DFT results

Task: estimate the PBE result for FeHfTa2O8 (P2).
Answer: theoretical minimum vertical gap between the valence and conduction bands 0.36 eV

Task: estimate the HSE06 result for Ge2SiO6 (P42/mnm).
Answer: theoretical minimum vertical gap between the valence and conduction bands 4.73 eV

Q: What does HSE06 give for alpha-ZrI2 (P21/m)?
A: The theoretical minimum vertical gap between the valence and conduction bands is 0.74 eV.
In experiments on it, the band gap is 0.1 eV (α (β-MoTe2 type), approximate, electrical).

Task: estimate the HSE06 result for K5Na3O4 (I-42m).
Answer: theoretical minimum vertical gap between the valence and conduction bands 3.23 eV

Q: What does HSE06 give for RbOH (P4mm)?
A: The theoretical minimum vertical gap between the valence and conduction bands is 5.65 eV.

Task: estimate the HSE06 result for KReO4 (I41/a).
Answer: theoretical minimum vertical gap between the valence and conduction bands 5.88 eV, theoretical band gap with SOC 5.85 eV, theoretical density 4.50 g cm⁻³ and E_compound − E_competing phases -207 meV per atom
Experimentally, it has a density of 4.68 g/cm³ (tetragonal).

Q: What does HSE06 give for KNaSO4 (P3m1)?
A: The theoretical minimum vertical gap between the valence and conduction bands is 7.17 eV.

Task: estimate the HSE06 result for CsAuHg (Cmcm).
Answer: theoretical minimum vertical gap between the valence and conduction bands 1.19 eV